Relaxed structures from a DFT study of a Ga vacancy near the interface of SiO2 on the polar faces of Al0.25Ga0.75N

They can include metastable forms and reference structures, such as a clean host or a free molecule. Learned potentials proposed many of the starting structures, and made any amorphous part.

A periodic cell (Al40Ga117H12N150O146Si66, charge -3), relaxed in HSE06:
531
Lattice="11.0371 11.4701 0 -11.9201 11.4701 0 0.8757 -0.6175 24.9292" pbc="T T T"
H -7.82 14.001 0.042
N 2.283 8.835 0.443
N 1.851 20.297 0.42
N -2.999 7.181 0.495
N -3.448 18.655 0.488
N 4.6 11.055 0.592
N -2.094 4.15 0.679
N 3.277 5.705 0.7
N 0.144 6.437 0.698
N -6.065 7.91 0.693
N 5.405 7.927 0.68
N -6.912 11.074 0.672
N -2.537 15.631 0.674
N -5.704 16.36 0.727
N 5.785 16.351 0.741
N 2.839 17.176 0.71
N -0.296 17.92 0.7
N 1.011 3.371 0.847
N -0.74 9.559 0.832
N -3.715 10.308 0.84
N 7.761 10.32 0.832
N 0.572 14.86 0.846
N -1.199 21.036 0.798
N -1.125 1.122 0.93
N -10.059 11.868 0.913
N 1.413 11.877 0.869
N -1.571 12.605 0.925
N -4.712 13.372 0.855
N 6.764 13.368 0.869
N 3.672 14.157 0.958
N -7.831 14.102 1.052
Ga -1.199 7.704 1.232
Ga -7.417 9.28 1.214
Ga 4.076 9.289 1.214
Ga -3.915 16.882 1.242
Ga -1.636 19.2 1.239
Ga -0.336 4.676 1.345
Ga -3.463 5.396 1.251
Ga 1.903 7.018 1.259
Ga -4.283 8.503 1.314
Ga 7.202 8.513 1.305
Al 1.032 10.057 1.279
Ga -5.15 11.555 1.346
Ga 3.281 12.311 1.315
Ga -0.786 16.177 1.331
Ga 1.462 18.512 1.276
Al 0.578 21.508 1.336
Ga 2.751 3.959 1.418
Al 4.996 6.165 1.366
Al 9.473 10.85 1.436
Al -2.013 10.851 1.421
Ga 6.337 11.551 1.351
Ga 8.561 13.849 1.418
Ga -2.935 13.869 1.399
Ga 2.326 15.442 1.424
Al 4.559 17.626 1.374
Al 0.127 13.125 1.457
Ga -6.042 14.628 1.473
Ga 5.451 14.63 1.503
Al 0.576 1.63 1.565
Ga -8.284 12.275 1.596
N 0.593 21.198 3.117
N -3.472 5.442 3.233
N 1.945 7.025 3.241
N -1.234 7.733 3.203
N 7.122 8.484 3.244
N -7.381 9.179 3.196
N 4.077 9.223 3.211
N 1.079 9.982 3.194
N -3.912 16.922 3.222
N 1.535 18.405 3.247
N -1.701 19.163 3.198
N 0.499 1.758 3.346
N 2.776 4.038 3.34
N -0.35 4.741 3.277
N 4.979 6.224 3.263
N -4.339 8.47 3.252
N -2.041 10.793 3.291
N 9.407 10.787 3.298
N -5.099 11.546 3.278
N 6.296 11.551 3.296
N 3.255 12.312 3.284
N 0.159 13.111 3.317
N -2.969 13.88 3.335
N 8.466 13.88 3.347
N -0.778 16.155 3.272
N 4.548 17.658 3.271
N -5.987 14.714 3.377
N 5.427 14.666 3.41
N 2.342 15.439 3.355
N -8.08 12.357 3.52
Ga -0.72 9.501 3.847
Ga -0.297 17.962 3.843
Al 1.897 20.201 3.84
Ga -1.122 20.98 3.815
Ga 0.989 3.432 3.927
Ga -2.104 4.197 3.909
Al 3.231 5.76 3.9
Ga 0.135 6.493 3.865
Ga -2.99 7.207 3.88
Al -6.079 7.957 3.851
Al 5.396 7.985 3.853
Al 2.358 8.757 3.87
Ga -3.817 10.256 3.896
Ga 7.643 10.273 3.897
Ga -6.844 10.949 3.853
Ga 4.547 11.011 3.908
Ga 1.479 11.795 3.867
Ga -1.629 12.596 3.905
Ga 9.884 12.603 3.903
Ga -4.743 13.344 3.942
Ga 3.65 14.112 3.941
Ga -7.787 14.217 3.888
Ga 0.558 14.911 3.932
Ga -2.558 15.686 3.905
Al 5.857 16.429 3.916
Al -5.616 16.461 3.907
Al 2.805 17.185 3.904
Ga -3.438 18.69 3.871
Ga 6.734 13.338 3.961
Ga -8.363 12.267 5.673
N 3.197 5.76 5.802
N 0.15 6.463 5.839
N -2.994 7.234 5.83
N -6.094 7.996 5.758
N 5.373 8.017 5.763
N 2.365 8.735 5.797
N -0.747 9.511 5.794
N -3.893 10.296 5.845
N -6.901 10.959 5.823
N 1.455 11.805 5.817
N -1.648 12.582 5.837
N 9.8 12.579 5.839
N -7.849 14.145 5.837
N -5.639 16.435 5.801
N 5.85 16.426 5.811
N 2.764 17.198 5.807
N -0.292 17.908 5.824
N -3.452 18.7 5.822
N 1.931 20.169 5.775
N -1.211 20.964 5.774
N 0.958 3.482 5.862
N -2.075 4.213 5.861
N 7.569 10.298 5.852
N 4.552 10.998 5.874
N -4.774 13.303 5.874
N 6.696 13.302 5.897
N 3.632 14.106 5.882
N 0.516 14.911 5.864
N -2.52 15.68 5.851
Ga 0.535 1.659 6.389
Ga 2.739 3.945 6.441
Al -0.334 4.702 6.441
Al 1.892 6.973 6.411
Ga -1.22 7.734 6.43
Al -7.383 9.233 6.403
Al 4.105 9.24 6.429
Ga 1.013 10.018 6.424
Ga -2.1 10.782 6.413
Ga 9.387 10.781 6.399
Al -5.214 11.549 6.439
N -10.004 11.81 6.39
Ga 0.122 13.095 6.436
Ga -2.992 13.866 6.429
Ga 8.493 13.864 6.438
Al -0.781 16.164 6.431
Al 1.452 18.431 6.393
Ga -1.666 19.196 6.407
Ga 0.562 21.446 6.372
Ga -3.435 5.451 6.504
Ga 4.97 6.234 6.49
Ga -4.346 8.497 6.471
Ga 7.135 8.498 6.47
Al 6.283 11.548 6.462
Ga 3.222 12.303 6.463
Ga -6.084 14.635 6.468
Ga 5.414 14.648 6.485
Ga 2.302 15.417 6.451
Ga -3.89 16.923 6.497
Ga 4.535 17.701 6.493
N -0.35 4.681 8.327
N 1.888 6.956 8.316
N -7.343 9.183 8.309
N 4.131 9.213 8.343
N -2.101 10.771 8.344
N 9.361 10.771 8.336
N -5.187 11.563 8.323
N -2.994 13.853 8.347
N -0.787 16.124 8.317
N 1.449 18.392 8.302
N 0.518 1.646 8.357
N 2.77 3.922 8.378
N -1.261 7.755 8.372
N -4.387 8.468 8.434
N 7.083 8.469 8.436
N 1.007 10.075 8.397
N 6.259 11.57 8.356
Al -10.009 11.835 8.45
N 3.182 12.344 8.43
N 0.145 13.051 8.377
N 8.465 13.863 8.359
N -6.087 14.701 8.419
N 5.369 14.69 8.443
N 2.327 15.372 8.391
N -3.935 16.897 8.448
N -1.718 19.191 8.352
N 0.53 21.445 8.381
N -3.494 5.432 8.458
N 5.017 6.234 8.486
N 4.576 17.691 8.488
N -8.245 12.359 8.733
Ga 0.071 6.462 8.917
Ga 2.341 8.745 8.889
Ga -6.936 10.989 8.94
Ga -1.675 12.571 8.934
Ga 9.811 12.576 8.936
Al 3.633 14.142 8.942
Al -7.83 14.163 8.933
Ga -0.369 17.926 8.905
Ga 1.9 20.201 8.868
Ga 0.986 3.384 9.014
Ga -2.107 4.159 9.008
Ga 3.235 5.67 9.036
Ga -0.795 9.521 8.996
Ga -3.882 10.277 8.969
Ga 7.6 10.274 8.966
Ga 4.522 11.011 8.994
Al 1.44 11.836 8.954
Ga -4.769 13.361 8.993
Ga 6.716 13.37 9.007
Ga 0.541 14.861 9.009
Ga -2.557 15.628 9.001
Ga 2.79 17.144 9.029
Ga -1.253 20.969 8.966
Ga -3.02 7.224 9.083
Al -6.099 7.988 9.124
Al 5.382 7.989 9.133
Al -5.641 16.409 9.132
Al 5.837 16.411 9.138
Ga -3.464 18.685 9.077
N 0.105 6.497 10.837
N 2.293 8.702 10.843
N -10.136 11.83 10.839
Ga -8.332 12.353 10.841
N -1.678 12.583 10.838
N 9.767 12.586 10.843
N -7.869 14.217 10.802
N 3.599 14.162 10.799
N -0.334 17.953 10.829
N 1.852 20.169 10.825
N -2.091 4.104 10.929
N -3.864 10.292 10.884
N 7.608 10.286 10.884
N 1.444 11.839 10.901
N -4.709 13.362 10.928
N 6.759 13.369 10.947
N -2.532 15.568 10.919
N 0.952 3.317 10.96
N 3.16 5.73 11.026
N -2.996 7.226 11.024
N -0.779 9.562 10.986
N -6.995 10.949 10.954
N 4.466 10.989 10.991
N 0.509 14.777 10.954
N 2.711 17.19 11.025
N -3.447 18.69 11.018
N -1.258 21 10.952
N -6.166 8.044 11.094
N 5.304 8.062 11.109
N -5.637 16.399 11.093
N 5.833 16.392 11.107
Al 1.824 6.949 11.172
Al 1.38 18.436 11.175
Ga 0.552 21.533 11.152
Ga 1.018 10.032 11.308
Ga 3.245 12.397 11.302
Al 0.487 1.528 11.467
Ga -0.312 4.668 11.5
Ga -2.141 10.837 11.491
Ga 9.352 10.832 11.469
Ga -5.248 11.584 11.504
Ga 6.285 11.579 11.506
Al 0.039 13.019 11.497
Al -2.962 13.826 11.522
Al 8.521 13.832 11.533
Ga -0.768 16.145 11.495
Ga -4.314 8.54 11.644
Ga -6.14 14.535 11.593
Ga 5.352 14.545 11.598
Ga 2.715 3.852 11.673
Ga -3.35 5.401 11.68
Ga -1.212 7.725 11.704
Ga 7.171 8.531 11.651
Al -7.566 9.291 11.674
Al 3.911 9.284 11.687
Ga 2.256 15.353 11.656
Ga -3.8 16.868 11.676
Ga -1.657 19.2 11.69
Ga 4.941 6.207 11.791
Ga 4.495 17.695 11.798
O 0.181 1.037 13.114
O -0.212 12.446 13.12
O 4.798 13.607 13.116
O -6.556 13.666 13.145
H 2.727 3.83 13.203
O -0.093 5.202 13.222
H -0.975 7.891 13.214
O -8.442 9.303 13.223
O 2.941 9.45 13.202
O -2.617 13.621 13.215
O 8.789 13.625 13.238
H 2.315 15.221 13.18
O -0.521 16.62 13.228
H -1.424 19.318 13.204
O 6.432 11.34 13.27
O -5.008 11.363 13.263
O -2.766 5.301 13.399
O -3.931 8.91 13.406
O 7.54 8.909 13.413
O -3.193 16.77 13.388
O 4.992 6.182 13.632
O 4.518 17.653 13.637
O -2.395 11.057 13.655
O 9.057 11.068 13.668
Si -1.622 12.569 13.903
Si 9.823 12.591 13.902
Si -3.972 10.403 13.987
Si 7.501 10.402 13.993
Si -1.366 5.269 14.189
Si -1.801 16.725 14.188
Si -6.539 13.846 14.721
Si 4.893 13.817 14.71
Si -8.293 9.232 14.834
Si 3.137 9.249 14.815
O 6.006 14.998 14.93
O -5.454 15.046 14.969
Si 4.283 6.331 15.068
O 3.478 7.723 15.113
O 4.374 10.216 15.1
O -7.098 10.259 15.107
Si 3.844 17.795 15.091
O -1.208 4.026 15.212
O 3.121 5.203 15.25
O -1.334 6.569 15.199
O -8.054 14.163 15.224
O 3.389 14.158 15.216
O -1.674 15.483 15.22
O -1.749 18.023 15.199
O 3.097 19.202 15.248
O 2.666 16.673 15.253
O -0.827 1.478 15.436
O -1.248 12.938 15.434
O -4.462 10.482 15.533
O 6.997 10.477 15.538
O -6.057 12.605 15.643
O 5.37 12.577 15.623
O 1.267 3.205 15.667
O 0.807 14.684 15.671
Si 2.798 3.727 15.831
O -9.588 9.561 15.787
O 1.866 9.561 15.795
Si 2.336 15.204 15.84
Si -5.959 11.027 15.925
Si 5.498 11.003 15.924
Si -0.307 2.94 15.964
O -3.579 5.53 16.043
Si -0.765 14.41 15.976
O -4.012 17.031 16.055
Si 6.824 15.495 16.226
Si -4.646 15.53 16.259
O -6.181 6.317 16.392
O 5.27 6.383 16.393
Si -2.426 6.662 16.366
Si -2.841 18.142 16.365
O -2.795 8.246 16.598
O 8.719 8.257 16.58
O -0.556 9.693 16.713
O -0.971 21.179 16.705
O -3.612 14.423 16.818
O 7.874 14.402 16.781
Si 0.992 9.419 17.16
Si 0.578 20.9 17.151
O 3.056 3.821 17.407
Si -1.993 9.397 17.426
Si 9.516 9.405 17.414
O 2.609 15.276 17.413
O 5.729 15.599 17.424
O -5.751 15.654 17.444
O -6.294 10.668 17.457
O 5.143 10.662 17.453
O -0.687 3.023 17.553
O -1.135 14.49 17.566
O -2.887 10.721 17.743
O 8.601 10.717 17.722
Si 5.752 5.701 17.803
O -1.858 6.211 17.816
Si 5.319 17.115 17.804
O -2.289 17.693 17.822
O 1.099 7.973 17.939
O 0.669 19.453 17.936
Si -2.218 2.924 18.106
Si -2.664 14.41 18.136
O -9.967 10.577 18.212
O 1.491 10.565 18.217
O -4.413 6.23 18.619
O 7.067 6.278 18.617
Si 3.21 4.639 18.764
O 4.491 5.64 18.8
Si 2.76 16.099 18.769
O 4.061 17.07 18.804
O -1.568 8.905 18.912
O 8.644 13.038 18.944
O -1.988 20.385 18.904
O 1.918 5.59 18.961
Si -2.882 5.751 18.986
Si -6.411 11.092 19.001
Si 5.061 11.085 19
O -2.833 13.049 18.971
O 1.478 17.063 18.951
Si -3.325 17.251 18.989
O -2.684 4.142 19.084
Si -3.36 11.535 19.09
Si 8.123 11.524 19.068
O -7.363 12.401 19.137
O -3.126 15.639 19.103
O 4.11 12.395 19.156
Si 1.463 7.103 19.284
Si 1.03 18.581 19.277
O 6.555 11.536 19.361
O -4.924 11.551 19.392
Si -10.156 11.121 19.737
Si 1.308 11.115 19.74
O 3.428 3.461 19.831
O -6.918 9.783 19.838
O 4.556 9.772 19.833
O 2.967 14.922 19.84
O 1.698 12.668 19.942
O 2.163 1.201 19.954
O 2.702 7.863 19.982
O 2.282 19.326 19.969
Si 3.174 13.347 20.095
Si -8.282 13.355 20.09
Si -1.438 9.831 20.24
Si 10.055 9.845 20.231
O -0.213 10.867 20.178
O 11.27 10.89 20.159
O 0.22 6.894 20.327
O -0.213 18.37 20.322
O -2.428 6.461 20.355
O -2.728 10.773 20.374
O 8.751 10.77 20.357
O -2.869 17.961 20.355
Si -8.123 9.139 20.724
Si 3.349 9.144 20.724
O -9.259 10.284 20.779
O 2.226 10.303 20.786
Si -1.167 7.122 21.121
Si -1.598 18.609 21.119
O -1.294 8.714 21.372
O -1.719 20.201 21.367
O -7.536 13.394 21.51
O 3.895 13.377 21.531
O 5.317 11.214 22.118
O -7.813 8.653 22.243
O -6.183 11.216 22.173
O 3.655 8.675 22.252
O -1.307 6.48 22.633
Si 4.791 12.632 22.623
Si -6.682 12.658 22.642
O -1.747 17.961 22.628
O 5.36 4.216 23.199
O 1.574 7.304 23.237
O 6.149 8.636 23.16
O -5.334 8.655 23.227
O 4.906 15.645 23.229
O 1.124 18.807 23.229
O -0.003 4.269 23.28
O 2.759 4.717 23.314
O -0.43 15.753 23.291
O 2.315 16.196 23.329
O -1.265 1.913 23.374
O -2.704 4.088 23.37
O -4.059 6.269 23.391
O 7.414 6.273 23.386
O -5.465 13.426 23.39
O -1.715 13.407 23.362
O 5.991 13.401 23.389
O -3.139 15.586 23.368
O 1.555 0.873 23.524
O 4.681 6.617 23.536
O -2.74 8.342 23.541
O 8.734 8.348 23.54
Ga 6.006 10.367 23.546
O 1.089 12.334 23.501
O 4.267 18.062 23.526
Si 2.704 8.377 23.554
Ga -5.526 10.385 23.622
O -1.186 10.373 23.623
O 10.312 10.374 23.596
O -3.769 10.906 23.611
O 7.74 10.912 23.576
Si 2.266 19.874 23.557
Ga 1.19 5.56 23.684
Si -2.509 6.763 23.691
O -9.411 9.905 23.653
O 2.005 9.86 23.666
Ga -4.905 15.199 23.723
Ga 6.575 15.182 23.733
Ga 0.754 17.068 23.684
Si -2.953 18.238 23.686
Si -1.273 3.452 23.796
Si 4.206 5.079 23.831
Si 6.154 7.235 23.836
O 3.664 12.133 23.751
O -7.816 12.224 23.773
Si -1.713 14.948 23.79
Si 3.766 16.544 23.844
Ga -0.183 0.597 23.908
Si -5.318 7.231 23.854
Ga -0.66 12.075 23.882
Si -2.65 9.861 24.009
Si 8.855 9.87 23.998
Si 2.258 11.41 24.044
Si -9.186 11.442 24.099
H 0.086 9.035 24.742
H -0.387 20.52 24.711
H 1.906 2.704 24.755
H -3.879 12.72 24.761
H 7.602 12.718 24.775
H 1.476 14.227 24.752
H 4.644 13.58 24.877
